DFT results

stibnite-type Bi₂S₃, -2.4% uniaxial strain along [001]
functional: r²SCAN+D3(BJ)
remark: without LO-TO splitting
highest optical phonon frequency at Γ: 306 cm^-1

SrInAlTe₂Se₂ (No. 30)
functional: r2SCAN
harmonic mean of the directional hole effective masses: 0.799 m_e
highest Γ-point phonon frequency of the simulation cell: 360.9 cm^-1
mixing energy relative to SrInAlTe₄ and SrInAlSe₄ in the P4/nbm structure: 19.72 meV/atom

Sb4Se4BrCl3 (P3m1)
functional: r²SCAN0
calculated direct band gap: 2.232 eV

Mg2Cd3HgTe6 (P3m1)
functional: HISS+SOC
calculated direct band gap: 1.242 eV